HISS predicts that an extra H atom at the dangling bond of a C atom bound to three Si atoms near the interface in model 2 of SiO2 on the (0001) and (000-1) faces of 4H-SiC (1.0 Å deep in 4H-SiC, interface 2, C-face (000-1) 4H-SiC/SiO2) (remark: one site in one model; shallow levels aren't counted; a lower structure may be missing) has a charge state of lowest formation energy for EF from Ev to Ec of 4H-SiC of 0.00 e.